{"formula": "low-density a-InGaZnO4 (ρ = 5.53 g/cm³)", "case": "O atom (bonded to 3 In and 1 Zn; 3.61 Å from the defect) at interstitial H (charge +1; as a hydroxyl; nearest metals In at 2.6 Å, Zn at 2.7 Å, In at 2.8 Å, Ga at 3.0 Å and In at 3.1 Å)", "xc": "r2SCAN", "remark": "not checked against measurements; a learned potential made the glass; without the cell's charged background, about 0.2 eV higher per unit of positive charge; with the core hole its sign may differ", "initial-state O 1s core-level binding energy shift relative to the O average in the defect-free film [eV]": -0.34, "initial-state O 1s core-level shift (CLS) from the same atom's binding energy in the pristine structure [eV]": 0.16}
{"formula": "dissociation of SiH2N(C(CH3)(NCH3))(CH3)* into SiHN(C(CH3)(NCH3))(CH3)* and H* on Si-terminated NiSi2(111)", "xc": "RPBE//rev-vdW-DF2", "forward activation barrier from the adsorbed reactant [eV]": 0.55}
{"formula": "reactant-side complex in the gas-phase protolytic ligand exchange TaCl5 + (CH3)2NNH2 → Ta(CH3N(CH3)NH)Cl4 + HCl", "case": "singlet state", "xc": "ωB97M-V//ωB97X-D3(BJ)", "remark": "not checked against measurements", "enthalpy relative to the separated reactants at 298 K [kJ mol⁻¹]": -115.9}
{"formula": "splitting of a free SbHBr2 molecule into neutral SbBr2 and H fragments", "xc": "ωB97M-V//ωB97X-D3(BJ)", "remark": "not checked against measurements", "bond dissociation energy at 0 K [eV]": 2.55}
{"formula": "reaction Al(Me-amd)* → Al* + Me-amd* on Al/Ir-terminated IrAl(110)", "case": "Me-amd: N,N'-dimethylacetamidinate", "xc": "rev-vdW-DF2", "remark": "the saddle has no imaginary mode on a rigid slab; DFT didn't follow the whole path", "stretched Al-N bond length in the TS geometry (bond breaking) [angstrom]": 1.93, "net Bader charge of the adsorbate at the transition state [e]": 0.91, "ΔE_ZPE‡ for the forward reaction [eV]": -0.03}
{"formula": "atomic O adsorbed on hydroxylated α-Al2O3(1-102), with 4.1 terminal OH and 4.1 bridging OH per nm²", "case": "adsorbate density 0.82 nm^-2", "xc": "r2SCAN+rVV10", "remark": "a bond of the surface opens", "shortest bond from adsorbate O to surface Al [angstrom]": 1.90, "nearest adsorbate O–surface O bond distance [angstrom]": 1.49, "shortest hydrogen bond donated by surface O-H groups, H···O distance [angstrom]": 1.67}
{"formula": "pristine tungsten (110) substrate", "case": "B atom (in BH3; bonded to 3 H, and to 3 W of the surface) of reacted B2H6 (split into BH3 (on W), BH2 (on W) and H (on W)), 0.88 nm⁻² coverage", "xc": "r2SCAN+rVV10", "remark": "other products may be lower", "d_min(B–H) [angstrom]": 1.20, "d_max(B–H) [angstrom]": 1.43, "length of the shortest bond from boron to surface tungsten [angstrom]": 2.26, "distance from B to the farthest surface W atom bonded to it [angstrom]": 2.63, "vertical distance above the highest heavy atom of the adsorbate-free surface [angstrom]": 1.7}
{"formula": "w-Al0.67Sc0.33N:(Si,C) with Si substituting 2.08% of cations and C substituting 2.08% of anions", "case": "σ = 0, single SQS configuration, Al31Sc16SiCN47", "xc": "r2SCAN+rVV10", "Bader charge of Al (average) [e]": 2.49, "Bader charge of Sc (average) [e]": 1.88, "Bader charge of Si (average) [e]": 3.07, "Bader charge of N (average) [e]": -2.29, "Bader charge of C (average) [e]": -2.62}
{"formula": "amorphous Si3N4 surface with 4.3 NH2 nm⁻² and 4.3 NH nm⁻²", "case": "reaction [C5H7O2]* + Ru(tmm)(CO)3 → [C5H7O2]Ru(tmm)(CO)2* + CO (Ru(tmm)(CO)3 = tricarbonyl(trimethylenemethane)ruthenium) at a full inhibitor layer of acetylacetone (enol) (bound by Hacac + NH2* → C5H7O2* + NH3; 3.4 per nm²), less one molecule per cell,, 1.16 nm² surface unit cell", "xc": "ωB97M-V//r2SCAN+rVV10", "remark": "not checked against measurements; an unconfirmed saddle; its edge-sharing tetrahedra may be unusually reactive; one patch of a glass that a learned potential made; the slab has a lower form", "ETS relative to the separated reactants [eV]": 1.10, "energy barrier with respect to the adsorbed state [eV]": 1.81}
{"formula": "adsorbed SiH2Br on Si-terminated tetragonal WSi2(112)", "xc": "RPBE//rev-vdW-DF2", "remark": "the same calculation in rev-vdW-DF2 missed its lab check", "formation energy w.r.t. SiH4(g) + HBr(g) + H2(g) [eV]": -1.21}
{"formula": "complexation equilibrium [Ba(H2O)9]²⁺ + C2H3O2⁻ ⇌ [Ba(C2H3O2)(H2O)7]⁺ + 2 H2O in water", "case": "ligand, in any protonation state: acetate", "xc": "ωB97M-V/SMD//B3LYP-D4 with no outer waters", "remark": "this method missed its lab check; the method's mean absolute error on like measurements is 8.1 log units", "log₁₀ K_bind (25 °C)": 3.3, "standard reaction free energy ΔG° at 25 °C [kJ mol⁻¹]": -18.8}
{"formula": "180° domain wall on the (110) plane of Pca2_1 HfO2", "case": "with the tetragonal pattern reversed and the polar layers in register", "xc": "r2SCAN+rVV10", "mean bond distance around Hf atoms in the domain interior [angstrom]": 2.143, "mean bond length of Hf at the wall [angstrom]": 2.143, "⟨d(Hf)⟩, saddle point of wall motion [angstrom]": 2.172}
{"formula": "a-SiO2, surface OH number density = 4.1 per nm²", "case": "etch step (*O)3Si(OH) + HF(g) + H2O(g) → (*O)3SiF + H2O(g) + H2O(g) (HF replacing OH, with H2O as the proton's relay), site with one Si atom initially bonded to four O atoms (1.60, 1.63, 1.64, 1.64 Å), 1.45 nm² surface cell", "xc": "r2SCAN+rVV10", "remark": "not checked against measurements; one patch of a glass that a learned potential made; one site of one small amorphous model; the surface is metastable, as it has a lower form", "co-adsorption energy of both molecules before reaction (negative if bound) [eV]": -1.45, "overall reaction energy, separated reactants to separated products [eV]": -0.34, "E(adsorbed products) − E(separated reactants) [eV]": -1.32, "energy required to desorb both product molecules into the gas phase [eV]": 0.99}
{"formula": "ordered PtCd0.5Zn0.5", "sg": "P4/mmm", "xc": "RPBE", "remark": "not checked against measurements", "resistivity–mean free path product for transport along a, constant-λ approximation [×10⁻¹⁶ Ω m²]": 13.5, "ρ₀λ product along c (constant mean free path approximation) [×10⁻¹⁶ Ω m²]": 10.0, "directionally averaged resistivity–mean free path product, constant-λ approximation [×10⁻¹⁶ Ω m²]": 12.1}
{"formula": "[SiF(OH)4]− in water", "case": "trigonal bipyramidal, S = 0", "xc": "B3LYP-D4/C-PCM with no outer waters", "Si–F bond distance [angstrom]": 1.763, "shortest Si–OH bond length [angstrom]": 1.688, "longest Si–OH bond [angstrom]": 1.746}
{"formula": "non-crystalline Ta2O5 with 4.7 surface OH groups per square nanometer", "case": "bis(tert-butylimido)bis(dimethylamido)molybdenum adsorbed, in-plane cell area 1.27 nm², pressure of the gas 10 Pa", "xc": "transition-state theory on r2SCAN+rVV10", "remark": "not checked against measurements; a lower, reacted state exists; crowded by its periodic images; one patch of a glass that a learned potential made; the slab has a lower form", "log10 of the equilibrium fractional coverage by the intact molecule at 250 °C, ignoring reactions": -0.7}